Computed values

| crystal | space group | method | density of states within about 0.2 eV of the Fermi level [states/eV per atom] | mean Fermi velocity [10⁵ m/s] | spin polarisation near the Fermi level [%] | largest spin moment on one atom [μB] |
|---|---|---|---|---|---|---|
| Fe₂CoNi | #225 | rVV10 | 1.502 | 1.923 | -80.51 | 2.650 |